Calculations on Ga on Sc's site at the superlattice intrinsic stacking fault on (111) in Al3Sc (space group Pm-3m) (with a shift of 1/3[-1-12]) with RPBE on r²SCAN geometries (remark: not checked against measurements) yield a segregation energy at the site closest to the fault plane (negative = bound) of -0.343 eV. With PBEsol on r²SCAN geometries, we obtain for Pb substituting for Rh at the unstable stacking fault for 1/6[11-2] slip on (111) in metallic rhodium (space group Fm-3m) (remark: not checked against measurements) a segregation energy at the site closest to the fault plane (negative = bound) of -0.266 eV. Calculations on Sb substituting for In at the (110) antiphase boundary in indium(III) phosphide (space group F-43m) (after shear displacement parallel to the boundary plane, starting from the ideal structure, defect charge q = 0) with DFT (r2SCAN) (remark: not checked against measurements; the reference site may not be converged) yield a segregation energy at the site closest to the fault plane (negative = bound) of -0.496 eV. Calculations on N_As at the ISF on the (111) plane in aluminium arsenide (space group F-43m) (net charge 0 e) with PBEsol on r²SCAN geometries (remark: not checked against measurements) yield a segregation energy at the site closest to the fault plane (negative = bound) of -0.007 eV and a ΔE$_{seg}$ (most favorable site near the fault, negative = segregation favored) of -0.016 eV. With r²SCAN+rVV10 on rescaled rev-vdW-DF2 geometries, we obtain for Ta in place of one Ni atom 0.7 Å below the Ni-terminated δ-Ni2Si(100) surface (axes b < a < c) (remark: the same calculation in rev-vdW-DF2 missed its lab check on pure metals; a host atom moved far off its site; reference state: a whole plane shifted sideways, so it may depend on the slab's size) an impurity segregation energy, E(this site) − E(same site type 3.8 Å deep) of -0.06 eV. With PBEsol on r²SCAN geometries, we obtain for Sb on Ag's site at the top of the slip by 1/6[11-2] on (111) in Ag (space group Fm-3m) (remark: not checked against measurements) a segregation energy at the site closest to the fault plane (negative = bound) of -0.098 eV. With RPBE on rescaled rev-vdW-DF2 geometries, we obtain for a single Mo-for-Si substitution in the terminating Co/Si plane of CoSi(100) (remark: the same calculation in rev-vdW-DF2 missed its lab check on pure metals) an impurity segregation energy, E(this site) − E(same site type 4.4 Å deep) of -0.11 eV. Calculations on nitrogen occupying the silicon site at a fault with the (4,1) stacking sequence on the (0001) plane of carborundum (space group P6$_3$mc) (polytype 4H, Zhdanov numbers along the outward normal of the Si face, net charge +1) with PBEsol on rescaled r²SCAN geometries (VASP) (remark: not checked against measurements; uncertain by about 0.005 eV from the potential step across the fault) yield an energy change on moving the guest from a bulk cubic site on its lower-energy side of the polar fault to the site nearest the fault plane (negative if bound) of 0.126 eV and an energy change on moving the guest from a bulk cubic site on its lower-energy side of the polar fault to the lowest-energy site near the fault (negative if bound) of -0.020 eV. With RPBE on r²SCAN geometries, we obtain for Te replacing Nb at the coherent twin interface with (112) twin plane in niobium metal (space group Im-3m) (after a lateral shift from the ideal structure) (remark: not checked against measurements; the reference site may not be converged) a segregation energy at the site closest to the fault plane (negative = bound) of -0.104 eV. Calculations on Sb replacing Ga at the I$_1$ fault, (0001) plane, in gallium(III) nitride (space group P6$_3$mc) (net charge 0 e) with DFT (r2SCAN) (remark: not checked against measurements; a lower structure may be missing) yield a segregation energy at the site closest to the fault plane (negative = bound) of -0.076 eV and a Δγ per 1% of sites (dilute random solution estimate) of -1.0 mJ/m². Calculations on Pd substituting for Ti at the cation-centred (111) coherent twin boundary in titanium mononitride (space group Fm-3m) with DFT (r2SCAN) (remark: not checked against measurements; the reference site may not be converged; a lower structure may be missing) yield a segregation energy at the site closest to the fault plane (negative = bound) of -0.366 eV and a Δγ per 1% of sites (dilute random solution estimate) of 3.8 mJ/m². With RPBE on r²SCAN geometries, we obtain for Zr on Ru's site at the I1 stacking fault on (0001) in Ru (space group P63/mmc) (remark: not checked against measurements) a segregation energy at the site closest to the fault plane (negative = bound) of -0.361 eV. With PBEsol on r²SCAN geometries, we obtain for Cu substituting for Ti at the I2 intrinsic stacking fault on (0001) in titanium (space group P6$_3$/mmc) (remark: not checked against measurements) a segregation energy at the site closest to the fault plane (negative = bound) of -0.099 eV and a ΔE$_{seg}$ (most favorable site near the fault, negative = segregation favored) of -0.145 eV. With DFT (r2SCAN), we obtain for the Hf vacancy at the I2 stacking fault on (0001) in Hf (space group P63/mmc) (remark: not checked against measurements; the reference site may not be converged) a segregation energy at the site closest to the fault plane (negative = bound) of -0.004 eV and a ΔE$_{seg}$ (most favorable site near the fault, negative = segregation favored) of -0.029 eV. With PBEsol on r²SCAN geometries, we obtain for F on Si's site at the stacking fault on (0001) in TaSi2 (space group P6222) (with a shift of 1/6[2-1-10]) (remark: not checked against measurements; a lower structure may be missing) a segregation energy at the site closest to the fault plane (negative = bound) of -0.378 eV. With PBEsol on r²SCAN geometries, we obtain for Ga replacing In at the I$_1$ fault, (0001) plane, in indium(III) nitride (space group P6$_3$mc) (net charge 0 e) (remark: not checked against measurements) a segregation energy at the site closest to the fault plane (negative = bound) of 0.013 eV and a ΔE$_{seg}$ (most favorable site near the fault, negative = segregation favored) of 0.000 eV. Calculations on Ge replacing Ga at the coherent twin interface with (111) twin plane in gallium(III) phosphide (space group F-43m) (rotational twin, charge state +1) with PBEsol on rescaled r²SCAN geometries (VASP) (remark: not checked against measurements; uncertain by about 0.005 eV from the potential step across the fault) yield a dopant segregation energy at the site closest to the fault plane, taken from the side of the polar fault with the lower dopant energy, negative values meaning segregation is favored of 0.000 eV and a minimum segregation energy over sites near the planar fault, for the side of the polar fault on which the defect has the lower energy, negative if bound to the fault of -0.005 eV. Calculations on Cl on Te's site at the coherent twin boundary on (111) in CdTe (space group F-43m) (a rotation twin, charge +1) with HSE06 on r²SCAN geometries (remark: not checked against measurements) yield a dopant segregation energy at the site closest to the fault plane, taken from the side of the polar fault with the lower dopant energy, negative values meaning segregation is favored of -0.012 eV. With PBEsol on r²SCAN geometries, we obtain for Sn substituting for N at the I2 intrinsic stacking fault on (0001) in aluminium nitride (space group P6$_3$mc) (net charge -1 e) (remark: not checked against measurements) a dopant segregation energy at the site closest to the fault plane, taken from the side of the polar fault with the lower dopant energy, negative values meaning segregation is favored of -0.137 eV and a minimum segregation energy over sites near the planar fault, for the side of the polar fault on which the defect has the lower energy, negative if bound to the fault of -0.143 eV. Calculations on Fe substituting for Zn at the I2 intrinsic stacking fault on (0001) in zinc(II) oxide (space group P6$_3$mc) (net charge +1 e) with HSE06 on r²SCAN geometries (remark: not checked against measurements) yield a dopant segregation energy at the site closest to the fault plane, taken from the side of the polar fault with the lower dopant energy, negative values meaning segregation is favored of 0.109 eV and a minimum segregation energy over sites near the planar fault, for the side of the polar fault on which the defect has the lower energy, negative if bound to the fault of -0.008 eV. Calculations on Hf on Au's site at the intrinsic stacking fault on (111) in Au (space group Fm-3m) with r²SCAN (VASP) (remark: not checked against measurements) yield a segregation energy at the site closest to the fault plane (negative = bound) of 0.036 eV and a ΔE$_{seg}$ (most favorable site near the fault, negative = segregation favored) of 0.001 eV. Calculations on Zr substituting for W at the unstable stacking fault for 1/2[11-1] slip on (112) in wolfram (space group Im-3m) with DFT (r2SCAN) (remark: not checked against measurements) yield a segregation energy at the site closest to the fault plane (negative = bound) of -0.393 eV. Calculations on Be substituting for Mo at the unstable stacking fault for 1/2[11-1] slip on (112) in molybdenum (space group Im-3m) with RPBE on r²SCAN geometries (remark: not checked against measurements) yield a segregation energy at the site closest to the fault plane (negative = bound) of -0.682 eV. Calculations on the Al-on-Ge substitutional defect at the (0001)-plane I3 (T2) SF in germanium (space group P6$_3$/mmc) (net charge -1 e) with PBEsol on rescaled r²SCAN geometries (VASP) (remark: not checked against measurements) yield a segregation energy at the site closest to the fault plane (negative = bound) of 0.004 eV and a ΔE$_{seg}$ (most favorable site near the fault, negative = segregation favored) of 0.000 eV. With DFT (r2SCAN), we obtain for substitutional As on the Si site at a stacking fault on the (110) plane in moly disilicide (space group I4/mmm) (fault vector 1/4[1-11]) (remark: not checked against measurements) a segregation energy at the site closest to the fault plane (negative = bound) of 0.256 eV and a ΔE$_{seg}$ (most favorable site near the fault, negative = segregation favored) of 0.046 eV. Calculations on In replacing Al at the coherent twin interface with (111) twin plane in aluminium (space group Fm-3m) with RPBE on rescaled r²SCAN geometries (VASP) (remark: not checked against measurements) yield a segregation energy at the site closest to the fault plane (negative = bound) of -0.053 eV. Calculations on B substituting for one Ti atom 1.0 Å beneath the Si-terminated (021) surface of C49-TiSi$_2$ (axes a < c < b, B relaxes off the site) with RPBE on rescaled rev-vdW-DF2 geometries (remark: the same calculation in rev-vdW-DF2 missed its lab check on pure metals; the real surface would probably be partly covered by its own adatoms; a host atom moved far off its site; metastable, as a structure with a displaced host atom lies lower; reference state: a host atom moved far off its site) yield an impurity segregation energy, E(this site) − E(same site type 4.5 Å deep) of -0.96 eV. Calculations on Mg replacing Cu at the coherent twin interface with (111) twin plane in copper (space group Fm-3m) with DFT (r2SCAN) (remark: not checked against measurements) yield a segregation energy at the site closest to the fault plane (negative = bound) of -0.029 eV. With HSE06 on r²SCAN geometries, we obtain for Te replacing Se at the coherent twin interface with (111) twin plane in zinc(II) selenide (space group F-43m) (rotational twin, charge state 0) (remark: not checked against measurements) a segregation energy at the site closest to the fault plane (negative = bound) of -0.002 eV. With DFT (r2SCAN), we obtain for Te_Ir at the ISF on the (111) plane in iridium (space group Fm-3m) (remark: not checked against measurements) a segregation energy at the site closest to the fault plane (negative = bound) of -0.313 eV.